The (100) surface of orthorhombic WNa5O4N (Cmc2_1) (terminated by 2 Na, with 2 O beneath, from the bulk band edges) was studied in HSE06 hybrid DFT, where its E_vac − E_VBM equals 4.2 eV.
The (101) surface of triclinic AuSb2F12 (P-1) (terminated by 2 F, with F beneath, from the bulk band edges) was studied in r2SCAN+rVV10, where its E_vac − E_VBM equals 9.2 eV.
The (110) surface of monoclinic Nb8Cu2O21 (C2/m) (O-terminated, with O and Nb2O beneath, from the bulk band edges) was studied in r2SCAN meta-GGA, where its E_vac − E_VBM equals 5.2 eV.
The (101) surface of tetragonal SnGa2CdAs4 (I-42m) (terminated by a half layer of Cd, with As beneath, from the bulk band edges) was studied in r2SCAN+rVV10, where its E_vac − E_VBM equals 4.8 eV.
Within r2SCAN+rVV10, the (010) surface of orthorhombic Sn2Sr5P6 (Pbam) (Sr-terminated, with P beneath, from the bulk band edges) is found to have an E_vac − E_VBM of 2.3 eV.
The (10-1) surface of Ba2BiO4 (P1) (ending in half a plane of BiO2 over Ba, from the bulk band edges) was studied in r2SCAN meta-GGA, where its E_vac − E_VBM equals 3.1 eV.
The (20-21) surface of hexagonal mercuric oxide (O-terminated, with a half layer of Hg and Hg beneath, from the bulk band edges) was studied in HSE06 hybrid DFT, where its E_vac − E_VBM equals 7.0 eV.
Within r2SCAN+U, the (110) surface of MnV2O4 (I41/a) (ending in half a plane of Mn over 2 O, from the bulk band edges) is found to have an E_vac − E_VBM of 4.2 eV.
The (10-10) surface of hexagonal aluminum selenite (Al2(SeO3)3) (P6_3/m) (O-terminated, with Se and 2 O beneath, from the bulk band edges) was studied in r2SCAN meta-GGA, where its E_vac − E_VBM equals 8.3 eV.
The (100) surface of orthorhombic magnesium hydroxyfluoride (Mg(OH)F) (Pnma) (F-terminated, with Mg beneath, from the bulk band edges) was studied in HSE06 hybrid DFT, where its E_vac − E_VBM equals 8.4 eV.
The (10-1) surface of monoclinic Na2K4Si6O15 (C2/c) (K-terminated, with K, Na, O, O, O and Si beneath, from the bulk band edges) was studied in r2SCAN meta-GGA, where its E_vac − E_VBM equals 3.6 eV.
Within r2SCAN meta-GGA, the (110) surface of cubic titanium orthosilicate (TiSiO4) (F-43m) (O-terminated, with TiSiO2 beneath, from the bulk band edges) is found to have an E_vac − E_VBM of 9.3 eV.
The (100) surface of monoclinic Gd2GeO5 (P2_1/c) (terminated by 2 O, with Gd beneath, from the bulk band edges) was studied in r2SCAN meta-GGA, where its E_vac − E_VBM equals 6.2 eV.
Within r2SCAN meta-GGA, the (221) surface of orthorhombic MgCuO2 (Cmme) (terminated by a half layer of O, with a half layer of Cu, a half layer of O and Mg2O2 beneath, from the bulk band edges) is found to have an E_vac − E_VBM of 4.9 eV.
Within r2SCAN+U, the (10-14) surface of MnZr(BO3)2 (R-3) (ending in O over O and MnZrB2O2, from the bulk band edges) is found to have an E_vac − E_VBM of 6.6 eV.
Within r2SCAN+rVV10, the (11-1) surface of monoclinic GaInCu2Te2Se2 (C2) (Se-terminated, with Ga beneath, from the bulk band edges) is found to have an E_vac − E_VBM of 5.0 eV.